compound & symmetry & system & functional & remark & result \\
\hline
ethyl alcohol adsorbed on an uncovered niobium (110) surface & - & molecular adsorption, coverage 0.81 nm⁻² & r2SCAN+rVV10 & this method missed its lab check; at best metastable, as a reacted form is lower in r2SCAN+rVV10 & adsorption energy, defined as E(adsorbate/surface) − E(surface) − E(free adsorbate) -1.16 eV \\
monoclinic hafnium oxide & P2$_{1}$/c & Nb at the Hf position adjacent to S at the O position, charge +1, on the O site with 3 Hf at 2.04 to 2.14 Å, atom: S with 1 Nb at 2.32 Å, 4 Hf at 2.41 to 3.19 Å and 9 O at 2.64 to 2.99 Å, part of the defect & r²SCAN & - & ground-state Bader charge of S -1.00 e \\